Computed values

Compound & Case & Method & Remark & Result \\
\hline
polar-face SiO$_2$/4H-SiC interface model 4 & Si atom (bonded to 4 O at 1.61 to 1.64 Å; 4.2 Å from the defect's centre; 2.5 Å into the amorphous SiO2 from the interface at the Si face (0001) of 4H-SiC) at a regular C-C bond with added F (charge +1; 0.2 Å into the 4H-SiC from the interface at the Si face (0001) of 4H-SiC) in a stack & HSE06 ΔSCF & atoms' shifts narrowly missed their lab check; one small model of the interface; the passivant doesn't stay bonded at the defect; a bond of the stack has broken; the named bond stays whole, and another breaks; the frozen core made Si's shifts 12% too large in test molecules & Si 2p BE shift vs. the same atom without the defect 0.29 eV \\
rutile germania & Pt diffusing interstitially, path: the lowest for long-range travel along one line, charge +2 & DFT-PBEsol & not checked against measurements & migration energy barrier 1.45 eV; migration volume (positive if pressure raises the barrier) -0.2 Å^3; strain derivative of the migration barrier for biaxial strain in the (001) plane (tensile positive) -237 meV/%; strain coefficient of the migration energy under uniaxial tension along [100] -59 meV/% \\
N/Ir(100) adlayer system with atomic N & surface cell area 1.19 nm² & harmonic free energies on rev-vdW-DF2 & rough, and ignores reactions & thermodynamic equilibrium coverage (T = 200 °C, p = 10 Pa N$_2$) 0.0 per nm²; thermodynamic equilibrium coverage (T = 300 °C, p = 10 Pa N$_2$) 0.0 per nm²; thermodynamic equilibrium coverage (T = 400 °C, p = 10 Pa N$_2$) 0.0 per nm² \\
OH-terminated β-Ga$_2$O$_3$(010) with 5.8 terminal and 5.8 bridging hydroxyls per nm² & Ga atom (in C4H10GaO3; bonded to 2 C, and to 2 O of the surface) of the adsorbed product of the step O-GaEt2* + O3 → O-GaEt(CH2CH2-OOOH)* (earlier: GaEt3 binds at O-H and loses Et as C2H6), 0.73 nm⁻² coverage & PBEsol ΔSCF on r²SCAN+rVV10 geometries & its lab check passed, but had no case like this; its calibration, in a metal, may not carry over; the product may have lower forms & E$_B$(Ga 2p3/2) (adsorbate-free surface E$_{vac}$ = 0, calibrated to one experimental line) 1121.85 eV \\